Calculated properties

formula	symmetry	method	result
Pd<sub>3</sub>GaSb	P2<sub>1</sub>/m	DFT (r2SCAN)	width of the hyperbolic frequency range 0.00 eV; average interband contribution to Im(ε) in the 800–2500 nm range 39
C14H12Br2N2Pb	C2/c	hybrid DFT (HSE06)	theoretical band gap 3.15 eV
Ag2MnGeSe4	Pmn21	r2SCAN+rVV10	B/G ratio 4.04; longitudinal speed of sound 3.51 km/s; transverse elastic wave velocity v<sub>t</sub> 1.51 km/s; Debye sound velocity v<sub>D</sub> 1.71 km/s; Debye temperature (Θ<sub>D</sub>) 174 K; minimum phonon thermal conductivity 0.43 W m⁻¹ K⁻¹
TlSrScCl6	P-31c	r2SCAN+rVV10	hole effective mass m<sub>h</sub>* in the (001) plane 0.86 m₀; hole effective mass along c 0.94 m₀